Calculated properties

F-covered amorphous SiO2 (4.1 F atoms/nm²), ligand transfer F* + SOCl2 → Cl* + SOFCl, which hands Cl to a top Si atom (originally bonded to 3 O and 1 F), periodic surface cell, 1.45 nm² in area by transition-state theory on ωB97M-V//r2SCAN+rVV10 (remark: r2SCAN+rVV10 missed its lab check on barriers; one patch of a glass that a learned potential made; the surface is metastable, as it has a lower form) => log10 of the rate of crossing the barrier in s⁻¹ (from the gas at 1 Torr, per free site, 150 °C) -22.8, log10 of the rate of crossing the barrier in s⁻¹ (from the gas at 1 Torr, per free site, 250 °C) -18.2, log10 of the rate of crossing the barrier in s⁻¹ (from the gas at 1 Torr, per free site, 350 °C) -15.1, log10 of the rate constant of crossing the barrier in s⁻¹ (from the adsorbed state, 150 °C) -16.8, log10 of the rate constant of crossing the barrier in s⁻¹ (from the adsorbed state, 250 °C) -11.2, log10 of the rate constant of crossing the barrier in s⁻¹ (from the adsorbed state, 350 °C) -7.5
GaAs (gallium arsenide), complex of As-site Si and a missing As atom, total magnetic moment 1 μB for q = -1 and 0 μB for q = -2, metastable configuration at q = -1 by HSE06 + one-dimensional multiphonon theory (remark: one charge is never the lowest (negative U); the pair isn't bound at some charges; one vibration describes it poorly; such values missed their lab check badly, and real capture can be far faster) => direct multiphonon capture cross-section at 300 K (electron capture at charge -1) 2.5e-15 cm², direct multiphonon capture cross-section at 150 K (electron capture at charge -1) 1.3e-15 cm², direct multiphonon capture cross-section at 450 K (electron capture at charge -1) 2.8e-15 cm², direct multiphonon capture coefficient at 300 K (electron capture at charge -1) 1.2e-07 cm³/s, activation energy of the capture cross-section near 300 K (electron capture at charge -1) 0.01 eV
gas-phase dissociation In(OH)(Me-amd)2⁻ (rearranged) → In(Me-amd)2 + OH⁻, Me-amd: N,N'-dimethylacetamidinato by ωB97M-V//ωB97X-D3(BJ) (remark: not checked against measurements) => dissociation energy at 0 K 2.33 eV
TiSi2 (titanium disilicide) (#63), C49 (a < c < b), (010)/[001] shear system, other stresses relaxed by RPBE => true shear stress (at 1.4% shear strain) 1.61 GPa, true shear stress (at 3.5% shear strain) 3.99 GPa, true shear stress (at 7% shear strain) 7.78 GPa, true shear stress (at 10.5% shear strain) 11.1 GPa, true shear stress (at 14% shear strain) 13.3 GPa, true shear stress (at 17.5% shear strain) 14.4 GPa